Within r²SCAN+rVV10 with HSE06 band edges, RbSmO$_2$(10-14) [R-3m]/Cs$_2$S$_3$(110) [Cmc2$_1$] (remark: 4f levels left out) is found to have a valence band offset E$_v$(RbSmO$_2$) − E$_v$(Cs$_2$S$_3$) of -0.78 eV and a conduction band offset E$_c$(RbSmO$_2$) − E$_c$(Cs$_2$S$_3$) of 1.69 eV.
AlAs(100) [F-43m]/CuBr(100) [F-43m], lattice match 2 was studied in r²SCAN+rVV10 with dielectric-dependent hybrid r²SCAN band edges (remark: not checked against measurements), where its valence band offset E$_v$(AlAs) − E$_v$(CuBr) equals -0.15 eV and its conduction band offset E$_c$(AlAs) − E$_c$(CuBr) equals -0.59 eV.
Within r²SCAN+rVV10 with HSE06 band edges, BeTe(110) [F-43m]/PrScO$_3$(100) [Pnma] (remark: 4f levels left out) is found to have a valence band offset E$_v$(BeTe) − E$_v$(PrScO$_3$) of 3.05 eV and a conduction band offset E$_c$(BeTe) − E$_c$(PrScO$_3$) of -0.63 eV.
AlInAs$_2$(100) [P-4m2] [zincblende (110)]/GeO$_2$(10-11) [P3$_1$21] was studied in r²SCAN+rVV10 with HSE06 band edges, where its valence band offset E$_v$(AlInAs$_2$) − E$_v$(GeO$_2$) equals 3.60 eV and its conduction band offset E$_c$(AlInAs$_2$) − E$_c$(GeO$_2$) equals -0.43 eV.